## polar orthorhombic (Pca21) ZrO2 with Al on 6.25% of the cation sites and F on 3.12% of the anion sites, stress-free, one quasi-random Zr30Al2O62F2 cell, single domain, axis 1 the long one and 3 along the polarization as counted from fluorite
r2SCAN+rVV10 results
remark: not checked against measurements
piezo coefficient d33: -2.6 pm/V
piezo coefficient d31: -4.9 pm/V
piezo coefficient d32: -2.6 pm/V
piezo coefficient d15: -9.1 pm/V
piezo coefficient d24: 10.1 pm/V
d33,f piezo coefficient of a clamped thin film (c-axis direction): -4.73 pm/V